Calculations on a neutral Ta-site vacancy (14-fold site) in orthorhombic Ta2Ag (Cmmm, no. 65) (Ag-rich limit, 36-atom supercell) with DFT (r2SCAN) yield an E_f of 2.5 eV.
Calculations on a neutral Zr-site vacancy in trigonal TiZr2N3 (P-3m1, no. 164) (24-atom supercell, referenced to the pure elements) with MACE-MPA-0 (machine-learned potential) yield an E_f of 3.1 eV.